DFT results

Q: What does r²SCAN+rVV10//rev-vdW-DF2 give for RhH(CO)$_{4}$* dissociation to Rh(CO)$_{4}$* + H* on NH/Rh(111) with 6.0 NH species/nm² (periodic surface cell of 1.01 square nanometres) (remark: the same calculation in rev-vdW-DF2 missed its lab check on clean surfaces' barriers; a bond is so stretched that an adsorbate may be little more than its pieces; the layer rearranges into a higher form than its reference, and a lower one may exist; an adsorbed state may be short-lived; it may split as it lands; the slab's lower magnetic state isn't used; the top lies below the separated reactants or products)?
A: The energy barrier for the surface reaction from the adsorbed initial state is -0.04 eV.